Calculations on a (10-10) slab of Nb2N3 (P-3m1) (10.4 Å film) with DFT-PBEsol yield a specific surface energy of 2.25 J m-2. Calculations on Zn at the Ag position in Al5Ag (C2/m) (1 in 6) with DFT-PBEsol yield a substitution energy of 0.28 eV. Calculations on a neutral W vacancy (next to 1 Ge and 9 Si) in W4Ge3Si5 (Amm2) (24-atom cell) with DFT (r2SCAN) yield an average nearest-neighbor outward relaxation at the defect site of -0.037 Å and a largest displacement of a host atom of 0.058 Å. Calculations on a sheet of Ge2NBr (Pmn2_1) (2 layers) with rev-vdW-DF2 yield an ionization energy of 5.52 eV. With r2SCAN+rVV10, we obtain for Sb at the S position (site 4 of 5) in ordered BaSe0.75S1.25 (P1) (1 in 15) (remark: doubtful: it includes the strain energy of another functional's geometry) a substitution energy of 1.95 eV. Calculations on GaAlPAs (Cm) with DFT-PBE yield a calculated band-gap energy of 1.20 eV. With DFT (LDA), we obtain for the (11-20) surface of LiGaGe (P63mc) (8.4 Å film) (remark: doubtful) a density of states N(E) averaged over approximately EF ± 0.2 eV of 0.095 states/eV per atom. With DFT-PBE, we obtain for a (010) slab of Ru2WZr3Si3 (Amm2) (5.9 Å film) (remark: doubtful: it includes the strain energy of another functional's geometry) a specific surface energy of 2.48 J m-2.